compound, symmetry, case, theory, remark, energy of substitution [eV]
La3Cu, Pnma, "Lu substituting for La (15-fold site), 1 in 24", DFT-PBEsol, -, 0.1
Ge2Bi2Te5, R3m, "Sb substituting for Bi (site 2 of 2), 1 in 8", rev-vdW-DF2, -, 0.2
yttrium cobalt aluminum carbide YCo2AlC, Cmcm, "hafnium substitutional on yttrium (Hf_{Y}), 1 of 6 replaced", r2SCAN-L, doubtful: it includes the strain energy of another functional's geometry, 0.4
4H-stannic sulfide, -, "bismuth substitutional on sulfur (Bi_{S}) (site 2 of 2), 1 of 16 replaced", PET-MAD-S 1.6+D3(BJ) (machine-learned potential), -, 2.3